| compound | system | method | remark | C 1s BE (vs. E_vac of the adsorbate-free surface, one-point calibration to experiment) [eV] |
|---|---|---|---|---|
| dried amorphous SiO2, with strained, exposed Si and 1.4 free OH per nm² | C atom (bonded to 2 H and 2 C; one of 2 alike) of intact adsorbed trimethyl(pyrrolidino)silane, coverage 0.69 per nm² | PBEsol ΔSCF on r2SCAN+rVV10 geometries | its lab check passed, but had no case like this; one small patch, and a learned potential made the glass; the surface is metastable, as it has a lower form | 290.74 |